Computed values

When orthorhombic Li1 P1 Sr1 (space group Pnma) is calculated with WC, the mh* (harmonic average over directions) is 0.367 mₑ.
We ran PET-MAD-S 1.6 (machine-learned potential) on a (100)-oriented surface of orthorhombic B1 Y1 (space group Cmcm) (8.8 Å film) and found that its surface energy σ is 1.90 J m-2.
We ran hybrid DFT (HSE06) on monoclinic ordered CuInSe1.5S0.5 (space group C2) and found that its ΔHf is -0.60 eV atom⁻¹.
When a sheet of SnGeO3 (space group P21/c) (1 layer) is calculated with r²SCAN+rVV10, the cleavage energy Ecl is 0.18 J m-2.
When the I(Cl) defect (next to 5 Ag and 1 Na) in tetragonal Ag2 Cl3 Na1 (space group I4/mmm) (1 in 15) is calculated with hybrid DFT (HSE06), the substitution energy E_sub is 0.55 eV.
When cubic Cr4 Sc1 Ta1 (space group F-43m) is calculated with hybrid DFT (HSE06), the Poisson's ratio (Voigt–Reuss–Hill average) is 0.346.
We ran rMS-RPBEl on a (001)-oriented surface of alpha-AgVO3 (10.6 Å film) (remark: doubtful: it includes the strain energy of another functional's geometry) and found that its surface energy σ is 0.21 J m-2.
We ran r²SCAN+D3(BJ) on a (11-20)-oriented surface of trigonal ordered In0.5Ga0.5P0.5Sb0.5 (space group P3m1) (8.4 Å film) and found that its EA is 3.84 eV.
When tetragonal Gd1 Ge2 Pt2 (space group P4/nmm) is calculated with MS-B86bl, the net spin moment is 1.45 μ_B/atom.
When tetragonal Cu5 Ni4 (space group I4/mmm) is calculated with DFT (r2SCAN), the density of electronic states g(E) within roughly 0.4 eV on either side of the Fermi level is 0.767 states/eV per atom, the spin polarization around the Fermi energy is -51.72 % and the highest spin magnetic moment among all atomic sites is 0.515 Bohr magnetons.
When Nb substituting for Ti in Ti3Ir2Sn3 (space group P-62m) (1 in 9) is calculated with SCAN+rVV10, the density of electronic states g(E) within roughly 0.4 eV on either side of the Fermi level is 0.656 states/eV per atom.
When a (001)-oriented surface of orthorhombic Cl3 Mn1 Tl1 (space group Pnma) (7.2 Å film) is calculated with DFT (PBEsol), the surface energy σ is 0.13 J m-2.
When the (100) surface of Sc3Se2S (space group Immm) (9.4 Å film) is calculated with r²SCAN+SOC, the work function is 3.01 eV.
When a (100)-oriented surface of tetragonal Al1 Ga2 Zr1 (space group I-4m2) (7.7 Å film) is calculated with DFT (r2SCAN), the work function is 4.34 eV.
We ran SG4 on the (001) surface of SbP5 (space group P21/m) (5.4 Å film) and found that its VBM depth below vacuum is 4.87 eV.
We ran DFT (r2SCAN) on a (010)-oriented surface of monoclinic Rh5 Sn1 (space group C2/m) (7.8 Å film) and found that its calculated band gap is 0.00 eV.
We ran DFT (PBEsol) on Al substituting for Be in BeSnPAs (space group Cc) (1 in 8) and found that its substitution energy E_sub is 0.37 eV.
We ran rVV10 on the In(Sn) defect (5-fold site) in triclinic S3 Se1 Sn1 Zr1 (space group P1) (1 in 4) and found that its density of electronic states g(E) within roughly 0.4 eV on either side of the Fermi level is 0.354 states/eV per atom.
We ran hybrid DFT (HSE06) on Si substituting for B in YbBO3 (space group R-3c) (1 in 8) (remark: 4f levels left out; 4f moments left out) and found that its calculated widest band gap in the vicinity of the Fermi level is 2.899 eV, its calculated HOMO-LUMO energy gap ΔEHL is 2.709 eV, its net spin magnetisation per cell is 1 Bohr magnetons and its highest spin magnetic moment among all atomic sites is 0.266 Bohr magnetons.
When Ti substituting for Bi in SrBi2O6 (space group P-31m) (1 in 6) is calculated with MACE-MPA-0 (machine-learned potential), the substitution energy E_sub is -5.41 eV.
We ran DFT (r2SCAN) on the neutral v(Cs) defect in orthorhombic Cs2 Mg1 Pb1 (space group Cmcm) (32-atom cell) and found that its net spin magnetisation per cell is 1 Bohr magnetons and its highest spin magnetic moment among all atomic sites is 0.071 Bohr magnetons.
We ran SCAN on MnBeSe2 (space group P-4m2) and found that its calculated band gap is 1.10 eV.
We ran PBEsol+DMFT on rhombohedral ordered Hf0.125Zr0.25Ti0.625N (space group R3m) and found that its maximum long-time d-shell magnetic moment in the paramagnetic phase is 0.104 Bohr magnetons and its maximum equal-time d-shell moment is 1.436 Bohr magnetons.
We ran BLYP on a (110)-oriented surface of tetragonal Ir4 Ni1 Y5 (space group P4/mmm) (9.4 Å film) and found that its density of electronic states g(E) within roughly 0.2 eV on either side of the Fermi level is 0.543 states/eV per atom.